Calculated properties

AlH6O12P3 (No. 161) by r²SCAN+rVV10 -> G 26 GPa, tensile modulus 58 GPa
As3AuTh4 (No. 166) by r²SCAN+rVV10 -> G 41 GPa, tensile modulus 108 GPa